First-principles data

Compound	Case	Method	Remark	Shortest Al–O bond length [angstrom]	Largest bond length d(Al–O) [angstrom]	Surface–adsorbate Al–I bond length [angstrom]
bare α-Al2O3 (0001) substrate	surface Al atom (bonded to 3 O, and to I of the adsorbate; 0.6 Å above the adsorbate-free surface's top heavy atom; one of 2 alike) beside reacted SiH2I2 (split into SiH (on O), H (on Al) and 2 × I (on Al)), θ = 0.73 nm⁻²	r2SCAN+rVV10	other products may be lower	1.72	1.86	2.50